DFT results

NiNb2N4 [P-1] / r²SCAN / calculated energy gap 0.31 eV